Computed values

half-Heusler AuLuPb by r2SCAN+rVV10 -> density 12.95 g/cm^3, cohesive energy 4.54 eV atom⁻¹, DOS at E_F 0.057 per eV per atom